Relaxed structures from a DFT study of SiHI2 adsorbed on Si-terminated Mo3Si(110) precovered with 3.7 PF3 per nm²

They can include metastable forms and reference structures, such as a clean host or a free molecule. Learned potentials proposed many of the starting structures, and made any amorphous part.

A slab (F15HI2Mo48P5Si25), relaxed in rev-vdW-DF2 with the first 32 atoms held:
96
Lattice="11.9807 0 0 -3.9936 11.2955 0 0 0 22.5" pbc="T T F"
Si 5.99 0 6
Si 9.984 1.412 6
Si 1.997 2.824 6
Si 5.99 4.236 6
Si -1.997 5.648 6
Si 1.997 7.06 6
Si 5.99 8.472 6
Si -1.997 9.884 6
Mo 0.499 0.706 6.865
Mo 3.494 0.706 6.865
Mo -0.499 3.53 6.865
Mo 8.486 3.53 6.865
Mo 4.493 6.354 6.865
Mo 7.488 6.354 6.865
Mo 0.499 9.178 6.865
Mo 3.494 9.178 6.865
Mo 7.987 0.706 7.729
Mo 5.99 2.118 7.729
Mo 3.994 3.53 7.729
Mo 1.997 4.942 7.729
Mo 0 6.354 7.729
Mo -1.997 7.766 7.729
Mo 7.987 9.178 7.729
Mo 5.99 10.589 7.729
Mo 1.498 2.118 8.594
Mo 10.483 2.118 8.594
Mo 6.489 4.942 8.594
Mo 9.485 4.942 8.594
Mo 2.496 7.766 8.594
Mo 5.491 7.766 8.594
Mo -1.498 10.589 8.594
Mo 1.498 10.589 8.594
Si 3.982 1.413 9.44
Si 7.982 2.821 9.44
Si 0.004 4.234 9.445
Si 3.994 5.654 9.444
Si 7.999 7.059 9.419
Si 3.983 9.881 9.421
Si 7.982 11.281 9.445
Si 0.002 8.473 9.453
Mo 9.418 0.634 10.312
Mo 6.498 0.816 10.304
Mo 5.414 3.472 10.318
Mo 2.543 3.608 10.3
Mo 1.466 6.272 10.33
Mo -1.426 6.419 10.307
Mo -2.544 9.092 10.332
Mo 6.561 9.235 10.322
Mo 1.979 0.692 11.15
Mo -0.005 2.096 11.144
Mo 9.992 3.522 11.146
Mo 7.997 4.929 11.117
Mo 6.007 6.347 11.071
Mo 3.986 7.776 11.108
Mo 1.984 9.199 11.154
Mo -0.012 10.6 11.156
Mo 4.387 10.499 12.01
Mo 8.356 7.52 12.13
Mo 4.372 1.986 12.253
Mo 7.588 2.241 12.268
Mo 0.425 4.81 12.266
Mo 3.642 5.12 12.322
Mo -0.421 7.913 12.268
Mo 7.55 10.689 12.32
Si 2.046 2.911 12.639
Si -1.918 5.717 12.645
Si 6.058 0.097 12.662
Si 9.953 1.348 12.663
Si 5.962 4.142 12.657
Si 1.935 7.006 12.678
Si 6.031 8.595 12.668
Si -2.078 9.814 12.669
Si 4.772 6.785 13.747
H 3.465 4.875 14.004
P 4.041 1.708 14.619
P 7.797 2.409 14.643
P 0.242 4.494 14.636
P -0.311 8.261 14.624
P 7.44 10.692 14.697
I 7.443 6.517 14.778
F 2.813 0.808 15.04
F -0.161 3.041 15.087
F 0.279 9.655 15.078
F 9.021 3.246 15.191
F 6.044 10.737 15.429
F 0.14 0.583 15.466
F 5.107 0.971 15.531
F 6.698 3.13 15.532
F -0.866 5.234 15.496
F -1.587 8.24 15.549
F 7.968 1.139 15.555
F 3.768 2.916 15.592
F 1.444 4.707 15.626
F 0.597 7.385 15.577
F 8.066 9.54 15.566
I 3.833 7.933 15.783

A slab (F15HI2Mo48P5Si25), relaxed in rev-vdW-DF2 with the first 32 atoms held:
96
Lattice="11.9807 0 0 -3.9936 11.2955 0 0 0 22.5" pbc="T T F"
Si 5.99 0 6
Si 9.984 1.412 6
Si 1.997 2.824 6
Si 5.99 4.236 6
Si -1.997 5.648 6
Si 1.997 7.06 6
Si 5.99 8.472 6
Si -1.997 9.884 6
Mo 0.499 0.706 6.865
Mo 3.494 0.706 6.865
Mo -0.499 3.53 6.865
Mo 8.486 3.53 6.865
Mo 4.493 6.354 6.865
Mo 7.488 6.354 6.865
Mo 0.499 9.178 6.865
Mo 3.494 9.178 6.865
Mo 7.987 0.706 7.729
Mo 5.99 2.118 7.729
Mo 3.994 3.53 7.729
Mo 1.997 4.942 7.729
Mo 0 6.354 7.729
Mo -1.997 7.766 7.729
Mo 7.987 9.178 7.729
Mo 5.99 10.589 7.729
Mo 1.498 2.118 8.594
Mo 10.483 2.118 8.594
Mo 6.489 4.942 8.594
Mo 9.485 4.942 8.594
Mo 2.496 7.766 8.594
Mo 5.491 7.766 8.594
Mo -1.498 10.589 8.594
Mo 1.498 10.589 8.594
Si -0.001 -0.001 9.447
Si 3.991 1.403 9.44
Si 7.991 2.822 9.426
Si -0.003 4.234 9.425
Si 3.995 5.65 9.445
Si 7.976 7.054 9.441
Si -0.003 8.467 9.441
Si 3.993 9.891 9.441
Mo 9.441 0.613 10.327
Mo 6.523 0.799 10.303
Mo 5.432 3.454 10.309
Mo 2.592 3.579 10.302
Mo 1.443 6.274 10.305
Mo -1.484 6.46 10.317
Mo -2.561 9.103 10.31
Mo 6.548 9.248 10.321
Mo 0.012 2.122 11.133
Mo 9.985 3.536 11.122
Mo 7.978 4.929 11.146
Mo 4.008 7.783 11.149
Mo 2.004 9.188 11.146
Mo -0.012 10.57 11.144
Mo 1.996 0.699 11.151
Mo 5.983 6.344 11.155
Mo 0.411 4.82 12.025
Mo 7.614 2.267 12.165
Mo 8.357 7.594 12.244
Mo 4.387 10.483 12.21
Mo 4.383 1.953 12.264
Mo 3.593 5.07 12.264
Mo -0.393 7.872 12.286
Mo 7.59 10.735 12.275
Si 6.019 0.066 12.63
Si 2.032 2.938 12.646
Si 1.973 6.993 12.621
Si -2.052 9.764 12.642
Si 9.964 1.38 12.66
Si 5.93 4.112 12.664
Si -1.921 5.705 12.666
Si 6.037 8.589 12.663
P 3.942 1.522 14.581
P 3.713 5.384 14.625
P 7.962 7.109 14.565
P 7.925 10.985 14.627
Si 7.865 2.197 14.662
P -0.01 7.838 14.658
F 3.281 0.113 14.873
F 7.216 5.743 14.872
F 0.637 1.044 15.037
F 4.249 6.793 15.115
I 3.795 10.826 15.109
F 1.393 8.365 15.2
F 2.934 2.393 15.443
F 4.668 4.51 15.544
F -0.046 6.481 15.459
F 7.029 8.008 15.485
F -3.11 10.022 15.456
F 2.442 5.301 15.554
F 9.117 6.919 15.625
F 5.037 1.413 15.716
I 9.976 3.135 15.662
F -0.869 8.695 15.661
F 6.782 11.012 15.713
H 6.96 2.618 15.768

A slab (F15HI2Mo48P5Si25), relaxed in rev-vdW-DF2 with the first 32 atoms held:
96
Lattice="11.9807 0 0 -3.9936 11.2955 0 0 0 22.5" pbc="T T F"
Si 5.99 0 6
Si 9.984 1.412 6
Si 1.997 2.824 6
Si 5.99 4.236 6
Si -1.997 5.648 6
Si 1.997 7.06 6
Si 5.99 8.472 6
Si -1.997 9.884 6
Mo 0.499 0.706 6.865
Mo 3.494 0.706 6.865
Mo -0.499 3.53 6.865
Mo 8.486 3.53 6.865
Mo 4.493 6.354 6.865
Mo 7.488 6.354 6.865
Mo 0.499 9.178 6.865
Mo 3.494 9.178 6.865
Mo 7.987 0.706 7.729
Mo 5.99 2.118 7.729
Mo 3.994 3.53 7.729
Mo 1.997 4.942 7.729
Mo 0 6.354 7.729
Mo -1.997 7.766 7.729
Mo 7.987 9.178 7.729
Mo 5.99 10.589 7.729
Mo 1.498 2.118 8.594
Mo 10.483 2.118 8.594
Mo 6.489 4.942 8.594
Mo 9.485 4.942 8.594
Mo 2.496 7.766 8.594
Mo 5.491 7.766 8.594
Mo -1.498 10.589 8.594
Mo 1.498 10.589 8.594
Si 3.996 1.414 9.444
Si 7.994 2.83 9.424
Si 0.003 4.235 9.445
Si 3.991 5.669 9.436
Si 7.985 7.057 9.419
Si 0.002 8.47 9.441
Si 3.981 9.876 9.441
Si 7.979 11.268 9.445
Mo 9.456 0.6 10.306
Mo 6.539 0.789 10.309
Mo 5.397 3.486 10.297
Mo 2.539 3.601 10.283
Mo 1.455 6.281 10.327
Mo -1.406 6.405 10.303
Mo -2.558 9.087 10.32
Mo 6.485 9.253 10.373
Mo 1.996 0.699 11.145
Mo 0.007 2.096 11.143
Mo 7.997 4.946 11.119
Mo 6.002 6.358 11.087
Mo 3.971 7.783 11.146
Mo -0.005 10.593 11.138
Mo 9.993 3.518 11.153
Mo 1.987 9.183 11.165
Mo 7.574 2.246 12.009
Mo 8.392 7.639 12.03
Mo 0.422 4.777 12.233
Mo 3.625 5.113 12.2
Mo 4.453 2.057 12.3
Mo -0.439 7.877 12.286
Mo 4.368 10.547 12.293
Mo 7.596 10.704 12.294
Si 5.984 0.08 12.647
Si 9.938 1.344 12.636
Si 2.097 2.896 12.631
Si -1.948 5.738 12.639
Si -2.024 9.827 12.639
Si 5.999 4.17 12.675
Si 1.918 6.998 12.719
Si 6.002 8.563 12.775
Si 4.822 6.605 13.782
H 3.541 4.994 13.919
P 0.2 4.245 14.574
P -0.583 8.087 14.646
P 4.464 2.057 14.682
P 7.898 10.757 14.684
P 4.097 10.906 14.65
F 0.093 2.712 14.959
F 8.293 1.067 15.24
I 6.749 5.574 15.271
F 0.043 9.388 15.28
F -2.677 11.193 15.265
F 3.851 0.799 15.404
F -1.087 4.682 15.397
F -1.979 8.115 15.386
F 2.711 10.626 15.376
F 5.822 2.121 15.482
F 3.709 3.156 15.528
F 7.703 9.447 15.534
F 11.043 0.427 15.6
F 1.286 4.634 15.639
F 0.092 7.063 15.643
I 3.363 7.386 15.711
F 5.002 10.159 15.709

A slab (F15Mo48P5Si24), relaxed in rev-vdW-DF2 with the first 32 atoms held:
92
Lattice="11.9807 0 0 -3.9936 11.2955 0 0 0 22.5" pbc="T T F"
Si 5.99 0 6
Si 9.984 1.412 6
Si 1.997 2.824 6
Si 5.99 4.236 6
Si -1.997 5.648 6
Si 1.997 7.06 6
Si 5.99 8.472 6
Si -1.997 9.884 6
Mo 0.499 0.706 6.865
Mo 3.494 0.706 6.865
Mo -0.499 3.53 6.865
Mo 8.486 3.53 6.865
Mo 4.493 6.354 6.865
Mo 7.488 6.354 6.865
Mo 0.499 9.178 6.865
Mo 3.494 9.178 6.865
Mo 7.987 0.706 7.729
Mo 5.99 2.118 7.729
Mo 3.994 3.53 7.729
Mo 1.997 4.942 7.729
Mo 0 6.354 7.729
Mo -1.997 7.766 7.729
Mo 7.987 9.178 7.729
Mo 5.99 10.589 7.729
Mo 1.498 2.118 8.594
Mo 10.483 2.118 8.594
Mo 6.489 4.942 8.594
Mo 9.485 4.942 8.594
Mo 2.496 7.766 8.594
Mo 5.491 7.766 8.594
Mo -1.498 10.589 8.594
Mo 1.498 10.589 8.594
Si 3.986 1.405 9.435
Si 7.991 2.828 9.434
Si -0.009 4.232 9.434
Si 3.99 5.654 9.44
Si 7.981 7.051 9.445
Si -0.003 8.467 9.447
Si 3.994 9.879 9.43
Si -3.984 11.291 9.445
Mo 9.459 0.598 10.308
Mo 6.518 0.812 10.31
Mo 5.399 3.469 10.3
Mo 2.58 3.584 10.309
Mo 1.439 6.273 10.31
Mo -1.487 6.454 10.32
Mo -2.547 9.101 10.318
Mo 6.585 9.229 10.311
Mo 0.009 2.117 11.14
Mo 9.977 3.524 11.149
Mo 4.007 7.78 11.143
Mo 2.001 9.193 11.14
Mo -0.005 10.584 11.149
Mo 1.999 0.703 11.164
Mo 7.968 4.921 11.152
Mo 5.98 6.343 11.155
Mo 0.416 4.821 12.032
Mo 7.55 2.198 12.071
Mo 4.428 10.513 12.076
Mo 4.392 1.97 12.242
Mo 8.367 7.598 12.239
Mo 3.581 5.082 12.252
Mo -0.396 7.889 12.273
Mo 7.586 10.729 12.258
Si 1.962 7.005 12.628
Si 6.058 0.05 12.665
Si 9.917 1.359 12.66
Si 2.039 2.933 12.667
Si 5.924 4.109 12.654
Si -1.911 5.715 12.668
Si 6.03 8.59 12.659
Si -2.058 9.781 12.662
P 4.259 1.577 14.601
P 3.697 5.43 14.619
P 7.993 7.089 14.56
P -0.052 8.017 14.644
P 7.641 11.107 14.622
F 7.211 5.743 14.852
F 3.791 0.133 15.052
F 0.157 1.238 15.092
F 4.147 6.871 15.098
F 1.265 8.746 15.142
F 5.519 1.708 15.541
F 3.238 2.361 15.527
F 4.706 4.626 15.537
F 2.432 5.269 15.543
F 0.071 6.714 15.52
F 7.114 8.004 15.511
F 6.339 11.022 15.51
F 9.162 6.83 15.592
F -1.04 8.805 15.588
F -3.396 10.278 15.582
